1. Fr<sub>2</sub>H<sub>3</sub>Li in Cmcm: r²SCAN+rVV10 H 1s PDOS per atom integrated over occupied states 1.6, band center ε_1s − E<sub>VBM</sub> of occupied H states -0.60 eV
2. Nb<sub>2</sub>PtV in P4<sub>2</sub>/mmc: r2SCAN meta-GGA Nb 4d PDOS per atom integrated over occupied states 4.3, occupied Nb 4d band center relative to the Fermi level -2.47 eV, V 3d PDOS per atom integrated over occupied states 3.8, occupied V 3d band center relative to the Fermi level -1.46 eV, Pt 5d PDOS per atom integrated over occupied states 8.7, occupied Pt 5d band center relative to the Fermi level -4.40 eV
3. Y2Sc3In4 in Pnma: r2SCAN meta-GGA In 5p PDOS per atom integrated over occupied states 2.6, occupied In 5p band center relative to the Fermi level -1.60 eV
4. AuBa<sub>3</sub>I<sub>2</sub> in C2/m: r²SCAN+rVV10 Ba 5p PDOS per atom integrated over occupied states 6.0, occupied Ba 5p band center relative to the Fermi level -14.72 eV, Au 5d PDOS per atom integrated over occupied states 9.8, occupied Au 5d band center relative to the Fermi level -4.70 eV, I 5p PDOS per atom integrated over occupied states 5.7, occupied I 5p band center relative to the Fermi level -5.23 eV
5. Al<sub>4</sub>Au<sub>2</sub>Sr in Pnma: r2SCAN meta-GGA Au 5d PDOS per atom integrated over occupied states 9.6, occupied Au 5d band center relative to the Fermi level -5.95 eV, Al 3p PDOS per atom integrated over occupied states 2.4, occupied Al 3p band center relative to the Fermi level -3.63 eV
6. C<sub>30</sub>H<sub>28</sub>N<sub>2</sub>O<sub>4</sub> in P-1: r²SCAN+rVV10 C 2p PDOS per atom integrated over occupied states 2.8, band center ε_2p − E<sub>VBM</sub> of occupied C states -4.51 eV, H 1s PDOS per atom integrated over occupied states 0.8, band center ε_1s − E<sub>VBM</sub> of occupied H states -5.21 eV, O 2p PDOS per atom integrated over occupied states 4.6, band center ε_2p − E<sub>VBM</sub> of occupied O states -3.28 eV
7. NiZrF6 in Fm-3m: r²SCAN+U Ni 3d PDOS per atom integrated over occupied states 8.1, band center ε_3d − E<sub>VBM</sub> of occupied Ni states -1.29 eV, Zr 4d PDOS per atom integrated over occupied states 1.5, band center ε_4d − E<sub>VBM</sub> of occupied Zr states -3.72 eV, F 2p PDOS per atom integrated over occupied states 5.6, band center ε_2p − E<sub>VBM</sub> of occupied F states -2.78 eV
8. I<sub>8</sub>Mg<sub>3</sub>Rb<sub>2</sub> in C2/m: r²SCAN+rVV10 Rb 4p PDOS per atom integrated over occupied states 6.0, band center ε_4p − E<sub>VBM</sub> of occupied Rb states -9.98 eV, I 5p PDOS per atom integrated over occupied states 5.7, band center ε_5p − E<sub>VBM</sub> of occupied I states -1.32 eV
9. Ac<sub>3</sub>O<sub>8</sub>Ru in C2/m: r2SCAN meta-GGA Ac 6d PDOS per atom integrated over occupied states 1.0, band center ε_6d − E<sub>VBM</sub> of occupied Ac states -2.39 eV, Ac 5f PDOS per atom integrated over occupied states 0.4, band center ε_5f − E<sub>VBM</sub> of occupied Ac states -1.90 eV, Ru 4d PDOS per atom integrated over occupied states 5.3, band center ε_4d − E<sub>VBM</sub> of occupied Ru states -5.42 eV
10. C<sub>9</sub>H<sub>15</sub>BN<sub>8</sub> in P-1: r²SCAN+rVV10 C 2p PDOS per atom integrated over occupied states 2.7, band center ε_2p − E<sub>VBM</sub> of occupied C states -4.64 eV, H 1s PDOS per atom integrated over occupied states 0.7, band center ε_1s − E<sub>VBM</sub> of occupied H states -5.20 eV, B 2p PDOS per atom integrated over occupied states 2.1, band center ε_2p − E<sub>VBM</sub> of occupied B states -2.45 eV
11. O<sub>6</sub>PtRa<sub>2</sub>Th in Fm-3m: r2SCAN meta-GGA O 2p PDOS per atom integrated over occupied states 5.0, band center ε_2p − E<sub>VBM</sub> of occupied O states -2.64 eV
12. Y2CuGe6 in Amm2: r2SCAN meta-GGA Ge 4p PDOS per atom integrated over occupied states 2.7, occupied Ge 4p band center relative to the Fermi level -3.54 eV
13. Al<sub>4</sub>Ga<sub>2</sub>Sr<sub>3</sub> in P-6m2: r2SCAN meta-GGA Ga 4s PDOS per atom integrated over occupied states 1.2, occupied Ga 4s band center relative to the Fermi level -6.44 eV, Ga 4p PDOS per atom integrated over occupied states 2.7, occupied Ga 4p band center relative to the Fermi level -2.04 eV, Al 3p PDOS per atom integrated over occupied states 2.6, occupied Al 3p band center relative to the Fermi level -1.97 eV
14. Zn7Al6 in R-3m: r2SCAN meta-GGA Zn 3d PDOS per atom integrated over occupied states 9.9, occupied Zn 3d band center relative to the Fermi level -8.25 eV, Al 3p PDOS per atom integrated over occupied states 2.6, occupied Al 3p band center relative to the Fermi level -4.44 eV
15. In<sub>2</sub>IrLa<sub>6</sub>Rh in R-3: r2SCAN meta-GGA La 5d PDOS per atom integrated over occupied states 2.0, occupied La 5d band center relative to the Fermi level -2.00 eV, La 4f PDOS per atom integrated over occupied states 0.2, occupied La 4f band center relative to the Fermi level -1.98 eV, Rh 4d PDOS per atom integrated over occupied states 8.3, occupied Rh 4d band center relative to the Fermi level -3.21 eV
16. C<sub>26</sub>H<sub>30</sub>Cl<sub>2</sub>F<sub>2</sub>N<sub>4</sub>O<sub>2</sub>Pd in P-1: r²SCAN+rVV10 F 2p PDOS per atom integrated over occupied states 5.2, band center ε_2p − E<sub>VBM</sub> of occupied F states -6.16 eV
17. Hf2AgIn in P4/mmm: r2SCAN meta-GGA Hf 5d PDOS per atom integrated over occupied states 3.1, occupied Hf 5d band center relative to the Fermi level -1.86 eV, Ag 4d PDOS per atom integrated over occupied states 9.7, occupied Ag 4d band center relative to the Fermi level -5.44 eV, In 5s PDOS per atom integrated over occupied states 1.0, occupied In 5s band center relative to the Fermi level -6.41 eV
18. BrI<sub>2</sub>Rb<sub>5</sub>S in Cmcm: r²SCAN+rVV10 Br 4p PDOS per atom integrated over occupied states 5.8, band center ε_4p − E<sub>VBM</sub> of occupied Br states -2.71 eV
19. Cu<sub>3</sub>La<sub>6</sub>O<sub>16</sub>Sr<sub>2</sub>Ti in Cmmm: r²SCAN+U Ti 3d PDOS per atom integrated over occupied states 1.9, band center ε_3d − E<sub>VBM</sub> of occupied Ti states -3.83 eV, O 2p PDOS per atom integrated over occupied states 5.0, band center ε_2p − E<sub>VBM</sub> of occupied O states -2.51 eV
20. CdF<sub>8</sub>H<sub>2</sub>Mn in C2/m: r²SCAN+U+rVV10 Cd 4d PDOS per atom integrated over occupied states 10, band center ε_4d − E<sub>VBM</sub> of occupied Cd states -5.25 eV, Mn 3d PDOS per atom integrated over occupied states 4.6, band center ε_3d − E<sub>VBM</sub> of occupied Mn states -3.51 eV, H 1s PDOS per atom integrated over occupied states 0.3, band center ε_1s − E<sub>VBM</sub> of occupied H states -6.02 eV
21. Pd<sub>4</sub>SnTe<sub>5</sub> in C2/m: r²SCAN+rVV10 Te 5s PDOS per atom integrated over occupied states 1.8, occupied Te 5s band center relative to the Fermi level -11.32 eV, Te 5p PDOS per atom integrated over occupied states 4.1, occupied Te 5p band center relative to the Fermi level -2.89 eV
22. Cl<sub>6</sub>NaTiV in C2/c: r²SCAN+U Ti 3d PDOS per atom integrated over occupied states 2.4, band center ε_3d − E<sub>VBM</sub> of occupied Ti states -3.00 eV, V 3d PDOS per atom integrated over occupied states 3.6, band center ε_3d − E<sub>VBM</sub> of occupied V states -0.91 eV, Cl 3p PDOS per atom integrated over occupied states 5.5, band center ε_3p − E<sub>VBM</sub> of occupied Cl states -3.67 eV
23. Hg3HfO2F6 in R-3m: r²SCAN+rVV10 F 2p PDOS per atom integrated over occupied states 5.6, band center ε_2p − E<sub>VBM</sub> of occupied F states -4.14 eV
24. AlBLi<sub>2</sub>O<sub>4</sub> in P2<sub>1</sub>/c: r2SCAN meta-GGA Al 3p PDOS per atom integrated over occupied states 0.7, band center ε_3p − E<sub>VBM</sub> of occupied Al states -3.44 eV, B 2p PDOS per atom integrated over occupied states 1.1, band center ε_2p − E<sub>VBM</sub> of occupied B states -4.08 eV, O 2p PDOS per atom integrated over occupied states 5.2, band center ε_2p − E<sub>VBM</sub> of occupied O states -2.32 eV